Si(111) slab with a single H atom adsorbed on every top-layer atom, band of the Si-H stretch of SiH bonded to three Si (the lower in wavenumber of 2 such; one mode per cell) at the reacting site after the step Si-H* + SiMe3(NMe2) → Si-SiMe3* + HNMe2, 1.2 nm² cell by r2SCAN+rVV10 (remark: not checked against measurements; this method's intensities are noisy on Si and Ge, and weak ones by twofold or more; the product may have lower forms) -> infrared intensity (per cell, field normal to the surface) 14 km/mol
α-cristobalite SiO2(101) with 4.9 single silanols per nm², band of the Hf-O stretch of OH bonded to Hf (the higher in wavenumber of 2 such; one mode per cell) at the reacting site after the step Hf-O-H* + SiCl4 → Hf-O-SiCl3* + HCl (earlier: HfCl4 binds at O-H and loses Cl as HCl, then H2O replaces the grafted group's Cl with OH, releasing HCl (three times)), 1.6 nm² cell by rev-vdW-DF2 (remark: not checked against measurements; the product may have lower forms) -> infrared intensity (per cell, field normal to the surface) 11 km/mol